We ran PBEsol on plutonium trichloride [No. 176] (under biaxial strain of +4.5% in the (0001) plane) and found that its strain normal to the (0001) plane is -3.723 %.
We ran r2SCAN on LiSrZnF6 [No. 149] (under biaxial strain of +1.5% in the (0001) plane) and found that its strain normal to the (0001) plane is -1.564 %.
We ran r2SCAN+rVV10 on tungsten ditelluride [No. 160] (under biaxial strain of -1.5% in the (0001) plane) and found that its strain normal to the (0001) plane is 1.033 %.
When GaAlSb2 [No. 160] (under biaxial strain of +1.2% in the (0001) plane) is calculated with r2SCAN, the strain normal to the (0001) plane is -0.554 %.
When ferroelectric lithium tantalate [No. 161] (under biaxial strain of +3% in the (0001) plane) is calculated with r2SCAN, the strain normal to the (0001) plane is -1.699 %.
When BaMgOPo [No. 186] (under biaxial strain of +2% in the (0001) plane) is calculated with HSE06, the strain normal to the (0001) plane is -1.359 %.
We ran r2SCAN on MgInGaO4 [No. 160] (under biaxial strain of -1% in the (0001) plane) and found that its strain normal to the (0001) plane is 0.947 %.
When MgCdSSe [No. 156] (under biaxial strain of +1% in the (0001) plane) is calculated with r2SCAN, the strain normal to the (0001) plane is -0.929 %.